Calculated properties

| Crystal | Case | Method | Result |
|---|---|---|---|
| second intermediate species formed as HCl splits the indium–antimony bond of In(OH)<sub>2</sub>(H<sub>2</sub>O)-SbH<sub>2</sub> (a cluster mimicking InSb) in aqueous solution | 3 further explicit waters, etchant at 1 mol/L, its parts already together, a path on which the metal first binds the new group; at this point: with the bond whole and a new group other than water on the metal | B3LYP-D4/C-PCM | distance between the central In and the leaving Sb 3.067 Å; In–Cl bond distance (new bond) 2.440 Å; angle subtended at the central atom by the added group and the leaving group 93 degrees |
| second intermediate species formed as H<sub>3</sub>PO<sub>4</sub> splits the indium–antimony bond of InCl<sub>2</sub>(H<sub>2</sub>O)-SbH<sub>2</sub> (a cluster mimicking InSb) in aqueous solution | 3 further explicit waters, etchant at 1 mol/L, a path on which the metal first binds the new group; at this point: with the bond whole and a new group other than water on the metal | B3LYP-D4/C-PCM | distance between the central In and the leaving Sb 2.942 Å |
| third saddle point along the reaction path for In–Sb bond rupture by H<sub>3</sub>PO<sub>4</sub> in water-solvated In(OH)<sub>2</sub>(H<sub>2</sub>O)-SbH<sub>2</sub> (cluster model for InSb) | 3 further explicit waters, etchant at 1 mol/L, a path on which the metal first binds the new group; at this point: In-Sb breaks | B3LYP-D4/C-PCM | distance between the central In and the leaving Sb 3.722 Å; imag. freq. (abs. value) 38 cm-1 |